TPSS predicts that Ga1 Ru2 V1 in P42/mmc (remark: doubtful: it includes the strain energy of another functional's geometry) has a relative energy E_rel (reference: Fm-3m ordering) of 58.39 meV/atom.
r²SCAN predicts that Mg1 Ni2 Zr1 in P4/mmm (P4/mmm ordered phase, 33% dissimilar pairs) (remark: doubtful) has a relative energy E_rel (reference: Fm-3m ordering) of 45.29 meV/atom.
PBEsol predicts that ZrPt2In in Pm-3m (remark: doubtful) has a relative energy E_rel (reference: Fm-3m ordering) of 41.87 meV/atom.
HSE06 gives Ag2 Gd1 In1 in P4/mmm (P4/mmm ordered phase, 33% dissimilar pairs) (remark: doubtful: it includes the strain energy of another functional's geometry) a relative energy E_rel (reference: Fm-3m ordering) of 203.6 meV/atom.
r2SCANh gives Cs2 I6 In1 Lu1 in P4/mmm (P4/mmm ordered phase, 33% dissimilar pairs) (remark: doubtful: it includes the strain energy of another functional's geometry) a relative energy E_rel (reference: Fm-3m ordering) of 95.05 meV/atom.
r²SCAN gives Ag1 In2 Sc1 in P4/mmm (P4/mmm ordered phase, 33% dissimilar pairs) (remark: doubtful: the cells may differ in a second way, such as a distortion that only some of them made, so their differences needn't come from the stated change) a relative energy E_rel (reference: Fm-3m ordering) of -41.87 meV/atom.
PBEsol predicts that Al1 Nb1 O6 Sr2 in P4/mmm (P4/mmm ordered phase, 33% dissimilar pairs) has a relative energy E_rel (reference: Fm-3m ordering) of 55.87 meV/atom.
LAK gives Pt6AlIn in P4/mmm (P4/mmm order with 33% unlike pairs) (remark: doubtful: it includes the strain energy of another functional's geometry) a relative energy E_rel (reference: Fm-3m ordering) of -27.91 meV/atom.
PBEsol predicts that Sr2AgBi in Pm-3m (remark: doubtful) has a relative energy E_rel (reference: Fm-3m ordering) of 73.54 meV/atom.
r²SCAN predicts that Pd2AuTl in P4/mmm (remark: doubtful) has a relative energy E_rel (reference: Fm-3m ordering) of 32.24 meV/atom.
MS-PBEl gives Ce1 In1 Li2 in P4/mmm (P4/mmm ordered phase, 67% dissimilar pairs) (remark: doubtful: it includes the strain energy of another functional's geometry) a relative energy E_rel (reference: Fm-3m ordering) of 202.8 meV/atom.
mBEEF gives O6 Pd1 Sr2 Zr1 in P4/mmm (P4/mmm ordered phase, 33% dissimilar pairs) (remark: doubtful: it includes the strain energy of another functional's geometry) a relative energy E_rel (reference: Fm-3m ordering) of 82.15 meV/atom.